Calculated properties

## PtSnO4 in I41md, neutral O vacancy
r²SCAN results
change in net spin moment caused by a single vacancy: 0.00 μB

## Zr3ZnS in Cmcm
r²SCAN results
average volume per atom: 19.7 Å^3/atom

## Sc2Mo4Al3C3 in Cmcm
r²SCAN results
bulk elastic modulus: 169 GPa

## Ba8Ta7WO16N8 in P4mm
HSE results
computed bandgap: 0.88 eV

## Zr5N2 in C2/c, (111) surface plane
r²SCAN results
surface energy: 2.07 J m-2

## U2GaAl3 in R-3m
r²SCAN results
formation energy: -0.30 eV atom⁻¹

## Be8HgCd7Ge16P32 in I-4, (103) surface plane
r²SCAN results
remark: may be polar
surface energy: 0.86 J m-2

## Ti5Zn2Al in I4/mmm, (101) surface plane
r²SCAN results
surface energy: 2.02 J m-2